When orthorhombic Ag$_{2}$NaTl (No. 51) is calculated with r2SCAN, the bulk modulus is 37 GPa.